Calculated properties

monoclinic InAlTe₃ in Cm, #8, 2D sheet, 2 layers
functional: PBE+D3(BJ)
electronic DOS in a window of about ±0.2 eV centered on the Fermi energy: 0.155 states/eV per atom

cubic gold (Au) in Im3̄m, #229
functional: LDA
electronic DOS in a window of about ±0.2 eV centered on the Fermi energy: 0.282 states/eV per atom
⟨v_F⟩: 14.06 10⁵ m/s

(0001) hexagonal close-packed ruthenium surface, 8.6 Å film
functional: LDA
electronic DOS in a window of about ±0.2 eV centered on the Fermi energy: 1.265 states/eV per atom

(100) tetragonal CaCO surface in I4mm, #107, 5.4 Å film
functional: PBE+D3
electronic DOS in a window of about ±0.2 eV centered on the Fermi energy: 0.696 states/eV per atom

trigonal TiSTe in P3m1, #156, 2D sheet, 3 layers
functional: LDA
electronic DOS in a window of about ±0.2 eV centered on the Fermi energy: 0.450 states/eV per atom

CoNiGeSi in Pmc21
functional: GGA-PBEsol
electronic DOS in a window of about ±0.2 eV centered on the Fermi energy: 0.334 states/eV per atom

CuPt-ordered InGaSb2 in R3m, (11-20) surface, 6.7 Å film
functional: GGA-PBEsol
remark: doubtful
electronic DOS in a window of about ±0.2 eV centered on the Fermi energy: 0.073 states/eV per atom

HfTi2N3 in P-3m1, (10-10) surface, 10.6 Å film
functional: SCAN
remark: doubtful: the average over energy may be far from the value at the Fermi level itself, and can even change the other way
electronic DOS in a window of about ±0.2 eV centered on the Fermi energy: 0.407 states/eV per atom